First-principles data

Task: estimate the r2SCAN fit to orders result for Gd2 O7 Os1 [Cmcm, no. 63] (transition: Néel).
Answer: MFA antiferromagnetic transition temperature T_N by energy-mapping analysis 12 K, Weiss temperature θ from a fit to spin-configuration energies -16 K, spin-wave bandwidth from exchange constants fitted to magnetic orderings 1 meV and magnon velocity from energy mapping 0.2 km/s

Task: estimate the r2SCAN result for Ac1 F4 K1 [I4_1/amd, no. 141].
Answer: enthalpy of formation -4.0 eV atom⁻¹

Task: estimate the PBEsol+DMFT at 600 K with a fixed double counting, paramagnetic result for Cs1 Fe1 Mg1 Te3 [Cmcm, no. 63] (double counting: fixed, kelvin: 600).
Answer: maximum single-axis long-lived local moment of the paramagnetic phase from DMFT 3.0 μB and maximum DMFT instantaneous local moment √⟨m_z²⟩ 3.15 μB

Task: estimate the r2SCAN result for LiBiHf2O6 [Pmc21].
Answer: density ρ 8.78 g/cm^3, ΔE vs. competing phases 34 meV/atom and cohesive energy Ec 6.26 eV atom⁻¹

Q: What does r2SCAN give for La1 Mo1 O4 [I4_1/a, no. 88] (remark: the magnetic order is undecided)?
A: The net magnetization is 0.2 μB per atom.

Q: What does HSE06 give for As2 Pt1 Rb2 [Cmcm, no. 63]?
A: The theoretical band gap is 1.3 eV.

Task: estimate the r2SCAN result for As4 Ga4 In1 P1 [I-4, no. 82].
Answer: density ρ 5.18 g/cm^3, ΔE vs. competing phases 15 meV/atom and cohesive energy Ec 3.30 eV atom⁻¹

Task: estimate the r2SCAN result for Mg3Fe2H14 [P-4].
Answer: enthalpy of formation -0.2 eV atom⁻¹